Simulation summary

We ran the study of adsorption in HSE06 (starting from r²SCAN+rVV10's structures) on BiSb3Se6(10-2) surface (space group P21/m) and found that its HSE06 adsorption energy of CO is -0.01 eV.
When Ba4HfO6 (space group R-3c) is calculated with r²SCAN+rVV10, the compression modulus is 88 GPa.
We ran r²SCAN+U, scaled to measurement on Cs4Ca3F10 (space group I4/mmm) and found that its r²SCAN+U emission energy Eem of Mn²⁺ is 2.15 eV.
When the (0001) surface of BaMg6Ag4 (space group P-6m2) is calculated with r2SCAN, the surface formation energy is 0.76 J/m^2.
We ran r²SCAN+U on Ba16CoSc7Mo8O48 (space group Fmmm) and found that its maximum local moment m_max is 2.62 Bohr magnetons, its Js is 0.00 T and its magnetic energy difference ΔE = E_other − EFM (lowest-energy other order) is -12 meV per magnetic atom.
When CaO72Sr11V24 (space group Pm) is calculated with r2SCAN, the formation energy from the elements is -2.82 eV/atom.
We ran r2SCAN on the (110) surface of SrMg3Zn12S16 (space group I-43m) and found that its surface formation energy is 0.47 J/m^2.
We ran r2SCAN on ordered MgSn0.5Ge0.5N2 (space group Pmn21) and found that its hole polaron level above the VBM is 0.63 eV and its energy gain upon hole self-trapping is 0.19 eV.
We ran r2SCAN on CoGe2Mg(001) surface (space group Cmcm) (remark: on (001), N next to Ge, H to Co) and found that its energy barrier for dissociating gaseous NH3 on the surface (r²SCAN) is 0.86 eV, its dissociation barrier of adsorbed NH3 (r2SCAN) is 1.38 eV, its ETS for NH3 dissociation in r2SCAN is 0.864 eV and its DFT-r2SCAN energy of side-by-side NH3 dissociation products is -0.32 eV.
We ran PBEsol on CO2Ti6(2-1-12) surface (space group P-31m) and found that its work function Φ is 3.47 eV.
When a neutral In vacancy in ScIn3S6 (space group I41/amd) (In-rich) is calculated with r²SCAN+rVV10, the formation enthalpy is 4.17 eV.
We ran RPBE on In3S3Se(100) surface (space group I-43m) and found that its hydrogen adsorption energy calculated with the RPBE functional is 0.53 eV, its DFT-RPBE OH adsorption energy is 0.34 eV and its H adsorption energy minus OH adsorption energy (RPBE) is 0.20 eV.
When Ag2BaS4Sn(01-14) surface (space group P3121) is calculated with r2SCAN, the surface formation energy is 0.42 J/m^2.
We ran r2SCAN on NiPt7(111) surface (space group Fm-3m) and found that its surface formation energy is 1.69 J/m^2.
When the (011) surface of CoRu (space group Pmma) is calculated with r2SCAN, the surface formation energy is 2.41 J/m^2.
When N4NbTi4 (space group I4/m) is calculated with r2SCAN, the formation energy from the elements is -1.72 eV/atom.